DFT results

Ga₂Cu₂Dy (I4/mmm), constrained to the DyCu₂Si₂ lattice
functional: PBEsol
maximum local spin moment: 4.725 μ_B

Ga₂In₂P₃As (Pm), +0.75% biaxial strain parallel to (001)
functional: r2SCAN
hole effective mass mh* harmonically averaged over directions: 0.168 m_e
E_strained − E_unstrained: 1.097 meV per atom
⟨σ∥⟩ (tension positive): 1.082 GPa

Hf3PtS4Te4 (R3m), on the lattice of Re3PtS4Te4
functional: r2SCAN
average DOS within approximately ±0.4 eV of the Fermi level: 0.192 states/eV per atom

La2Al2Pb3Ge (P3m1), +0.8% uniaxial strain along [11-20]
functional: PET-OMAD-S (machine-learned potential)
E_strained − E_unstrained: 0.048 meV per atom
uniaxial normal stress (compression negative): 0.132 GPa

PbNiLu (P6₃mc), at 2 gigapascals
functional: PBEsol
mean atomic volume: 19.5 A^3/atom

Lu2MnIr4As3 (P-4m2), on the lattice of La2MnIr4As3
functional: HSE06
average DOS within approximately ±0.2 eV of the Fermi level: 0.344 states/eV per atom
near-EF spin polarization: -31.84 %
maximum local spin moment: 3.859 μ_B

CoHgC₄N₄Se₄ (I-4), +0.8% biaxial strain parallel to (001)
functional: PBEsol
remark: doubtful: it relaxed to a cell whose proportions differ from the given one's by over 8%
hole effective mass mh* harmonically averaged over directions: 2.089 m_e
maximum local spin moment: 2.253 μ_B
E_strained − E_unstrained: 0.150 meV per atom
⟨σ∥⟩ (tension positive): 0.133 GPa

Pt₄VSi₅ (P3m1)
functional: HSE12s+SOC
calculated electronic band gap: 0.00 eV